Co/Si-terminated CoSi₂(110) with Cl in a subsurface interstitial position, Cl in its lowest-energy position at depths up to 2.15 Å, 1.2 atoms nm⁻² by rev-vdW-DF2 (remark: metastable, as a structure with a displaced host atom lies over 1 eV lower) → largest displacement of a host atom 0.86 Å, strain energy of the host lattice 3.67 eV
atomic O on the N-terminated ε-TaN(10-11) surface, the most weakly bound atom of an adsorbed layer of 9.5 O atoms/nm² (8 per cell), with the others left on the surface, most stable site by rev-vdW-DF2 (remark: the layer reconstructs the surface, and other reconstructions may be lower; metastable, as a structure with a displaced host atom lies lower) → largest displacement of a host atom (in the cell, from all its O atoms together) 1.80 Å, strain energy of the host lattice (in the cell, from all its O atoms together) 14.18 eV
the transition state for diffusion of C into the stepped Rh(211) surface, 1.4 C atoms/nm², between its most stable site on the surface and that up to 2.15 Å deep by rev-vdW-DF2 → largest displacement of a host atom 0.70 Å, strain energy of the host lattice 1.35 eV
Cl adsorbed on Si-terminated TaSi₂(10-12), lowest-energy site at a coverage of 1.0 Cl/nm² by rev-vdW-DF2 (remark: a host atom moved far off its site) → largest displacement of a host atom 1.40 Å, strain energy of the host lattice 0.90 eV